PBEsol predicts that Si substituting for In in In2AuSb3 (Cm) (1 in 10) has a lattice constant a of 7.651 angstrom, a b-axis lattice constant of 13.73 angstrom, a cell length c of 4.511 angstrom, an average distance from the dopant site to its 4 nearest neighbors of 2.606 angstrom and a volumetric strain based on volume per atom of -1.523 %.